Relaxed structures from a DFT study of the gas-phase reaction Ru(C2H5)Cp(CO)2 + Si(NH2)(OSiH3)3 → Ru(NHSi(OSiH3)3)Cp(CO)2 + C2H6; second reactant: a molecular model of an amino group on oxide, surface modeled: silicon oxynitride

They can include metastable forms and fragments. Learned potentials proposed many of the starting structures.

A free molecule (7 C, 15 H, 1 N, 5 O, 1 Ru and 4 Si atoms, singlet), relaxed in ωB97X-D3(BJ):
33
pbc="F F F"
Ru -0.337 -1.724 0.965
C 1.003 -1.719 2.726
H 1.979 -2.204 2.723
C -0.226 -2.329 3.096
H -0.355 -3.354 3.441
C -1.266 -1.334 2.976
H -2.321 -1.474 3.208
C -0.66 -0.131 2.537
H -1.178 0.793 2.287
C 0.738 -0.353 2.357
H 1.469 0.387 2.037
C 0.987 -2.202 -0.279
O 1.81 -2.495 -1.015
C -1.47 -3.088 0.341
O -2.167 -3.925 -0.006
N -1.121 -0.459 -0.496
H -2.129 -0.44 -0.523
Si -0.316 0.959 -0.848
O 1.296 0.689 -1.03
Si 2.287 0.695 -2.338
H 1.707 -0.109 -3.444
H 3.585 0.106 -1.925
H 2.511 2.084 -2.814
O -0.878 1.627 -2.24
Si -1.796 0.952 -3.422
H -1.113 -0.215 -4.037
H -3.109 0.513 -2.88
H -2.026 1.987 -4.461
O -0.401 2.14 0.299
Si 0.638 3.37 0.607
H 1.738 2.901 1.494
H -0.107 4.446 1.309
H 1.23 3.907 -0.644

The reactants' complex (9 C, 21 H, 1 N, 5 O, 1 Ru and 4 Si atoms, singlet), relaxed in ωB97X-D3(BJ):
41
pbc="F F F"
Ru 0.687 -2.288 0.251
C -1.391 -1.804 0.232
H -1.844 -2.005 -0.753
H -1.45 -0.714 0.374
C -2.208 -2.52 1.306
H -1.827 -2.32 2.32
H -2.198 -3.614 1.168
H -3.266 -2.199 1.287
C 1.17 -2.613 2.418
H 0.661 -3.334 3.055
C 0.82 -1.242 2.251
H -0.044 -0.744 2.686
C 1.75 -0.641 1.361
H 1.741 0.397 1.035
C 2.719 -1.644 0.999
H 3.573 -1.495 0.34
C 2.364 -2.852 1.648
H 2.9 -3.798 1.578
C 0.176 -3.985 -0.325
O -0.139 -5.037 -0.657
C 0.737 -1.643 -1.485
O 0.757 -1.209 -2.551
N -1.229 1.409 -1.904
H -2.204 1.629 -2.037
H -1.002 0.485 -2.238
Si -0.314 2.158 -0.686
O -0.596 3.764 -0.782
Si -0.603 4.769 -2.084
H -1.894 4.663 -2.81
H -0.422 6.158 -1.597
H 0.507 4.414 -3.007
O 1.249 1.79 -0.912
Si 2.398 1.773 -2.085
H 3.311 0.637 -1.803
H 3.166 3.042 -2.037
H 1.786 1.613 -3.426
O -0.65 1.726 0.848
Si -1.992 1.807 1.787
H -2.027 3.093 2.526
H -3.215 1.691 0.948
H -1.956 0.686 2.759

The reactants' complex (9 C, 21 H, 1 N, 5 O, 1 Ru and 4 Si atoms, singlet), relaxed in ωB97X-D3(BJ):
41
pbc="F F F"
Ru -0.404 0.953 2.436
C 1.666 0.493 2.664
H 2.277 1.406 2.74
H 1.764 -0.017 3.637
C 2.229 -0.392 1.553
H 1.675 -1.34 1.463
H 2.179 0.098 0.567
H 3.288 -0.649 1.736
C -0.823 -1.234 2.835
H -0.019 -1.938 3.043
C -1.507 -0.451 3.805
H -1.359 -0.491 4.883
C -2.476 0.358 3.108
H -3.175 1.055 3.568
C -2.359 0.083 1.724
H -2.947 0.535 0.927
C -1.319 -0.897 1.545
H -0.997 -1.322 0.596
C 0.092 1.941 0.952
O 0.408 2.541 0.02
C -0.099 2.404 3.568
O 0.079 3.284 4.281
N 1.419 0.672 -2.41
H 2.287 0.453 -2.873
H 1.518 1.418 -1.738
Si 0.152 -0.452 -2.295
O -0.077 -1.092 -3.779
Si -0.098 -0.384 -5.263
H -0.754 -1.317 -6.21
H -0.857 0.893 -5.211
H 1.289 -0.108 -5.721
O 0.385 -1.704 -1.283
Si 1.458 -2.927 -1.087
H 2.849 -2.405 -1.116
H 1.189 -3.565 0.224
H 1.295 -3.931 -2.169
O -1.168 0.316 -1.742
Si -2.055 1.635 -2.159
H -3.098 1.238 -3.14
H -1.196 2.689 -2.75
H -2.712 2.15 -0.932

An intermediate (9 C, 21 H, 1 N, 5 O, 1 Ru and 4 Si atoms, singlet), relaxed in ωB97X-D3(BJ):
41
pbc="F F F"
Ru -1.301 1.031 1.256
C 2.742 0.484 1.576
H 2.975 1.088 2.467
H 3.34 -0.44 1.639
C 3.047 1.255 0.294
H 2.829 0.652 -0.603
H 2.457 2.185 0.236
H 4.108 1.544 0.234
C -1.303 -0.949 2.353
H -0.55 -1.717 2.178
C -1.227 0.078 3.318
H -0.427 0.225 4.042
C -2.388 0.918 3.145
H -2.636 1.794 3.743
C -3.199 0.36 2.112
H -4.159 0.747 1.772
C -2.515 -0.788 1.598
H -2.864 -1.449 0.807
C -1.621 1.455 -0.587
O -2.19 1.79 -1.573
C -0.541 2.71 1.578
O -0.097 3.737 1.843
N -0.212 0.769 -0.577
H 0.558 1.412 -0.701
H 1.677 0.208 1.632
Si -0.01 -0.816 -1.234
O -1.473 -1.429 -1.521
Si -2.709 -1.291 -2.603
H -3.9 -0.756 -1.905
H -2.314 -0.411 -3.728
H -3.009 -2.651 -3.118
O 0.77 -1.787 -0.201
Si 2.119 -2.725 -0.231
H 3.283 -1.948 -0.726
H 1.904 -3.9 -1.113
H 2.375 -3.181 1.156
O 0.882 -0.718 -2.59
Si 1.295 0.384 -3.74
H 2.623 0.005 -4.277
H 1.374 1.735 -3.125
H 0.289 0.389 -4.828

An intermediate (9 C, 21 H, 1 N, 5 O, 1 Ru and 4 Si atoms, singlet), relaxed in ωB97X-D3(BJ):
41
pbc="F F F"
Ru 0.052 -2.058 0.636
C -2.548 -1.938 0.468
H -2.344 -2.667 1.26
H -3.107 -2.463 -0.32
C -3.295 -0.716 0.992
H -2.729 -0.214 1.793
H -4.27 -1.008 1.413
H -3.487 0.019 0.194
C 1.349 -1.196 2.22
H 1.708 -0.168 2.171
C 0.158 -1.64 2.841
H -0.543 -1.017 3.396
C 0.063 -3.074 2.664
H -0.723 -3.718 3.059
C 1.181 -3.491 1.913
H 1.404 -4.513 1.606
C 1.965 -2.322 1.579
H 2.904 -2.304 1.029
C 0.439 -0.346 -0.401
O 1.467 -0.157 -1.068
C 0.315 -2.978 -0.973
O 0.548 -3.565 -1.929
N -0.407 0.74 -0.304
H -1.63 -1.586 -0.099
H -1.231 0.678 0.269
Si 0.104 2.183 -1.127
O -1.051 3.28 -0.796
Si -1.017 4.893 -0.482
H -2.405 5.404 -0.604
H -0.528 5.139 0.899
H -0.14 5.601 -1.447
O 1.5 2.77 -0.543
Si 3.054 2.237 -0.427
H 3.2 1.264 0.685
H 3.55 1.67 -1.699
H 3.866 3.436 -0.085
O 0.182 1.958 -2.725
Si 0.55 0.728 -3.756
H -0.193 -0.504 -3.393
H 0.087 1.169 -5.099
H 2.006 0.473 -3.813
